Computed values

Ir deposition on an Ir(111) substrate by thermal ALD with sequential exposures to IrF₆ and then B₂H₆, doses: 10 Pa for 2 s then 100 Pa for 10 s, with 5 s purges by a mean-field microkinetic model on rev-vdW-DF2 (worse than guessing on published processes) (remark: this model missed its lab check; saturation is unsure, as dense layers rebuild the surface; no growth of Ir, with solid B favoured; that may be false, as this functional puts deposition too far uphill) -> net growth per cycle (GPC) of Ir at 100 °C 0.00 atoms/nm²
AB-type thermal ALD of IrSi (A = Ir(Cp)(CO)2, B = Si₂H₆) on Si-terminated IrSi(011) (cell axes b < a < c), doses: 10 Pa for 2 s then 100 Pa for 10 s, with 5 s purges by a mean-field microkinetic model on r²SCAN+rVV10//rev-vdW-DF2 (worse than guessing on published processes) (remark: this model missed its lab check; growth from the precursor alone may be false; the precursor already loosens a ligand as it lands; the model has no sink for the precursor's carbon, so any that stays limits growth; no growth of IrSi, with solid C favoured; that may be false, as this functional puts deposition too far uphill) -> net growth per cycle (GPC) of Ir at 300 °C 0.0051 atoms/nm², net growth per cycle (GPC) of Si at 300 °C 0.0084 atoms/nm²